DFT results

formula; space group; system; functional; remark; result
hafnium zirconium nitride (Hf₄Zr₃N₇); C2/m; point defect V_N (q = 0) (site 4 of 4), 42-atom supercell, referenced to the pure elements; PET-OMAD-S (machine-learned potential); -; defect formation energy 3.5 eV
lanthanum silver copper germanide (La₂AgCu₄Ge₃); P4̄m2; -; r2SCAN+SOC; -; density of states within about 0.4 eV of the Fermi energy 0.382 states/eV per atom
yttrium nickel copper silicide (YNiCuSi₂); I4̄m2; (100) slab, t_film = 5.9 Å; DFT-LDA; doubtful: it includes the strain energy of another functional's geometry; γ_surf 2.1 J m-2
aluminum manganese tungsten oxide (Al₂MnWO₈); Cmmm; (100) slab, t_film = 9.3 Å; AM05; -; workfunction 7.2 eV
SrPdAuGa₂ intermetallic; Cmme; -; OFR2; -; density of states within about 0.4 eV of the Fermi energy 0.491 states/eV per atom
ZrTi₃Pd₁₂ intermetallic; P3̄m1; -; HSE06 hybrid DFT; -; volume per atom 15 Å3/atom
Ca2Mn3ReO16; Cm; -; DD-r2SCANH+SOC; -; calculated VBM–CBM gap 4.5 eV
magnesium tin indium selenide (MgSnIn₄Se₈); R3m; point defect Sn_Se (q = 0) (next to 3 In and 1 Mg), 28-atom supercell, referenced to the pure elements; optPBE-vdW; doubtful: it includes the strain energy of another functional's geometry; defect formation energy 2.3 eV
KPtF6; R-3; (11-20) surface, 7.4 Å film; DFT (PBEsol); -; workfunction 8.3 eV
strontium magnesium hydride (SrMgH₄); Cmc2₁; (010) slab, t_film = 6.6 Å; r2SCAN+rVV10; -; calculated E_g (direct) 3.920 eV
lanthanum ruthenium silicide (La₂RuSi); R3m; -; optB88-vdW; doubtful: it includes the strain energy of another functional's geometry; formation energy from the elements -0.4 eV atom⁻¹
Ta₈V₈Fe₅Co₃ intermetallic; P422; -; HSE12; -; "density of states within about 0.4 eV of the Fermi energy 0.586 states/eV per atom; E_mix (ref. TaVCo and TaVFe, both P4/nbm) 7.978 meV atom⁻¹"
AgHg2BSe4; I-4; -; PET-OMat-S+D3(BJ) (machine-learned potential); -; formation energy from the elements -0.1 eV atom⁻¹
TiVRu intermetallic; I4mm; point defect Nb_Ti, 1 in every 9 substituted; r2SCAN meta-GGA; -; "lattice constant a 3.014 Å; lattice constant c 9.379 Å; average distance from the dopant site to its 14 nearest neighbors 2.841 Å; relative change in mean atomic volume 0.617 %"
B1 NSc; -; point defect Lu_Sc, 1 in every 16 substituted; r2SCAN+D3(BJ)-ATM; -; substitutional energy 0.4 eV
titanium molybdenum silicide (Ti₄MoSi₃); Cmmm; point defect V_Ti (q = 0), 32-atom supercell; r2SCAN+D3(BJ); -; density of states within about 0.4 eV of the Fermi energy 0.668 states/eV per atom